Calculations on Mg$_{3}$ZnS$_{2}$Se$_{2}$ [I4/mmm] (uniaxially strained by +1.5% along [100]) with PBE yield a mean atomic volume of 19.2 Å³ per atom.